First-principles data

## Al2S3 (space group C2/m), neutral S vacancy (site 2 of 3), 60-atom cell, Al-rich
vdW-DF2 results
remark: doubtful: it includes the strain energy of another functional's geometry
defect formation enthalpy ΔHf: 1.21 eV